formula & method & remark & result \\
\hline
pseudomorphic W on Zn(0001) & RPBE & the same calculation in r2SCAN+rVV10 missed its lab check on wetting; a layer relaxed to another structure in this method & formation energy per atom of monolayer 3 relative to the unstrained bulk metal 0.62 eV \\
pseudomorphic cobalt on gold (110) & rev-vdW-DF2 & the same calculation in r2SCAN+rVV10 missed its lab check on wetting; two layers have merged into one denser, buckled layer & formation energy per atom of monolayer 3 relative to the unstrained bulk metal -0.17 eV; energy to add 2 monolayers together from the unstrained bulk metal, per cell with one atom in each 2.03 eV \\
pseudomorphic lead on molybdenum (100) & rev-vdW-DF2 & the same calculation in r2SCAN+rVV10 missed its lab check on wetting; a layer relaxed to another structure in this method & formation energy per atom of monolayer 3 relative to the unstrained bulk metal 0.22 eV \\
pseudomorphic titanium on zirconium (0001) & RPBE & the same calculation in r2SCAN+rVV10 missed its lab check on wetting; the slab's magnetism may be an artefact; a layer relaxed to another structure in this method & formation energy per atom of monolayer 3 relative to the unstrained bulk metal 0.18 eV \\
pseudomorphic gold on zinc (0001) & PBEsol & the same calculation in r2SCAN+rVV10 missed its lab check on wetting; a layer relaxed to another structure in this method & formation energy per atom of monolayer 3 relative to the unstrained bulk metal 0.34 eV \\
coherent Fe/Co(111) film-substrate system with Fe strained to an fcc Co substrate & PBEsol & the same calculation in r2SCAN+rVV10 missed its lab check on wetting & formation energy per atom of monolayer 3 relative to the unstrained bulk metal 0.16 eV \\
pseudomorphic Mo/c-TaN(100) with a clean substrate surface & r²SCAN+rVV10 & this method missed its lab check on wetting; includes a change of the substrate itself; a soft, vacancy-free slab, unlike the real crystal; the slab's layers can slide, which moves energies by 0.2 eV & formation energy per atom of monolayer 3 relative to the unstrained bulk metal 0.14 eV \\
pseudomorphic zinc on palladium (100) & r²SCAN+rVV10 & this method missed its lab check on wetting; the program warned about an electronic state; the slab's magnetism may be an artefact & formation energy per atom of monolayer 3 relative to the unstrained bulk metal 0.07 eV \\
pseudomorphic copper on platinum (110) & PBEsol & the same calculation in r2SCAN+rVV10 missed its lab check on wetting; two layers have merged into one denser, buckled layer & formation energy per atom of monolayer 3 relative to the unstrained bulk metal -0.10 eV \\
pseudomorphic zinc on aluminum (110) & RPBE & the same calculation in r2SCAN+rVV10 missed its lab check on wetting; two layers have merged into one denser, buckled layer & formation energy per atom of monolayer 3 relative to the unstrained bulk metal 0.00 eV \\
pseudomorphic molybdenum on palladium (110) & r²SCAN+rVV10 & this method missed its lab check on wetting; the slab's magnetism may be an artefact & formation energy per atom of monolayer 3 relative to the unstrained bulk metal 0.44 eV \\
pseudomorphic osmium on aluminum (110) & RPBE & the same calculation in r2SCAN+rVV10 missed its lab check on wetting; the first layer mixes with or tears the substrate; a form with a torn or sheared substrate is lower & formation energy per atom of monolayer 3 relative to the unstrained bulk metal 0.44 eV; energy to add 2 monolayers together from the unstrained bulk metal, per cell with one atom in each 1.20 eV \\
coherent Pt/ZrN(100) film-substrate system, with Pt strained to the bare substrate & rev-vdW-DF2 & the same calculation in r2SCAN+rVV10 missed its lab check on wetting & formation energy per atom of monolayer 3 relative to the unstrained bulk metal 0.04 eV \\
coherent Ir/MgO(100) film-substrate system, with Ir strained to the bare substrate & PBEsol & the same calculation in r2SCAN+rVV10 missed its lab check on wetting & formation energy per atom of monolayer 3 relative to the unstrained bulk metal 0.31 eV \\
coherent Pb/TaC(100) film-substrate system, with Pb strained to the bare substrate & RPBE & the same calculation in r2SCAN+rVV10 missed its lab check on wetting; the program warned about an electronic state; a layer relaxed to another structure in this method & formation energy per atom of monolayer 3 relative to the unstrained bulk metal 0.17 eV \\
pseudomorphic rhodium on platinum (100) & r²SCAN+rVV10 & this method missed its lab check on wetting; the program warned about an electronic state & formation energy per atom of monolayer 3 relative to the unstrained bulk metal 0.06 eV \\